| formula | space group | system | method | remark | result |
|---|---|---|---|---|---|
| monoclinic hafnia | #14 | H interstitial defect adjacent to a vacancy on the O sublattice, 3-coordinate O site, mean O–Hf bond length 2.08 Å, spin-only moments 1 μB (charge +2) and 0 μB (charge +1), charge +2 in a higher-lying local minimum | HSE06 + one-dimensional multiphonon theory | one charge is never the lowest (negative U); the pair isn't bound at some charges; the host also self-traps holes; such values missed their lab check badly, and real capture can be far faster | direct nonradiative multiphonon hole capture cross section at T = 300 K, initial charge state +1 1.3e-18 cm²; direct nonradiative multiphonon hole capture cross section at T = 150 K, initial charge state +1 2.7e-21 cm²; direct nonradiative multiphonon hole capture cross section at T = 450 K, initial charge state +1 1.6e-17 cm²; hole trapping coefficient at 300 K via direct multiphonon emission, trap charge state +1 prior to capture 8.7e-12 cm³/s; local Arrhenius activation energy of the cross-section for capturing a hole at charge +1, near 300 K 0.18 eV |
| wurtzite aluminum nitride | - | vacancy on the N sublattice adjacent to Ca incorporated on the Al sublattice, net spin moment: 1 μB for charge +1, 0 μB for charge 0 | DD-r2SCAN + one-dimensional multiphonon theory with HSE06 coupling | from an extrapolated curve; such values missed their lab check badly, and real capture can be far faster | direct nonradiative multiphonon hole capture cross section at T = 300 K, initial charge state 0 3.5e-18 cm² |
| rutile (titania) | - | Mg incorporated on the Ti sublattice, net spin moment: 1 μB for charge -1, 0 μB for charge -2 | DD-r2SCAN + one-dimensional multiphonon theory with HSE06 coupling | one charge is never the lowest (negative U); depends on the cell's size; other routes probably dominate; such values missed their lab check badly, and real capture can be far faster | electron-capture cross section of the -1 charge state at 300 K, direct multiphonon process 1.4e-23 cm² |
| bixbyite indium(III) oxide | - | Zn incorporated on the In sublattice, 6-coordinate In site, mean In–O bond length 2.19 Å, spin-only moments 1 μB (charge 0) and 0 μB (charge -1), charge 0 in a higher-lying local minimum | r2SCAN + one-dimensional multiphonon theory with HSE06 coupling | the same atoms are lower as another defect; the host also self-traps holes; from an extrapolated curve; near or past the s-wave limit, so it only shows fast capture; such values missed their lab check badly, and real capture can be far faster | direct nonradiative multiphonon hole capture cross section at T = 300 K, initial charge state -1 3e-12 cm² |
| rock-salt magnesia | - | H interstitial defect, net spin moment: 0 μB for charge +1, 1 μB for charge 0 | r2SCAN + one-dimensional multiphonon theory with HSE06 coupling | one charge is never the lowest (negative U); one vibration describes it poorly; from an extrapolated curve; other routes probably dominate; such values missed their lab check badly, and real capture can be far faster | electron-capture cross section of the +1 charge state at 300 K, direct multiphonon process 3.3e-18 cm² |
| 4H-SiC | P63mc | P on Si's site next to a vacancy of C, on the quasi-cubic site of C and the quasi-cubic site of Si, net spin 0 μB at charge +1 and 1 μB at charge 0, in a metastable form at charge +1 | HSE06 + one-dimensional multiphonon theory | the carrier changes its orbital on the way; other routes probably dominate; such values missed their lab check badly, and real capture can be far faster | direct nonradiative multiphonon hole capture cross section at T = 300 K, initial charge state 0 3.9e-24 cm²; direct nonradiative multiphonon hole capture cross section at T = 150 K, initial charge state 0 1.5e-24 cm²; direct nonradiative multiphonon hole capture cross section at T = 450 K, initial charge state 0 1.4e-23 cm²; hole trapping coefficient at 300 K via direct multiphonon emission, trap charge state 0 prior to capture 3.5e-17 cm³/s; local Arrhenius activation energy of the cross-section for capturing a hole at charge 0, near 300 K 0.06 eV |
| zinc-blende gallium(III) arsenide | #216 | W interstitial defect, net spin moment: 1 μB for charge +1, 0 μB for charge 0 | DD-r2SCAN + one-dimensional multiphonon theory with HSE06 coupling | other routes probably dominate; such values missed their lab check badly, and real capture can be far faster | electron-capture cross section of the +1 charge state at 300 K, direct multiphonon process 3.4e-16 cm² |
| tetragonal rutile stannic oxide | - | Ca incorporated on the Sn sublattice, net spin moment: 1 μB for charge -1, 0 μB for charge -2 | HISS + one-dimensional multiphonon theory with HSE06 coupling | other routes probably dominate; such values missed their lab check badly, and real capture can be far faster | electron-capture cross section of the -1 charge state at 300 K, direct multiphonon process 2.1e-22 cm² |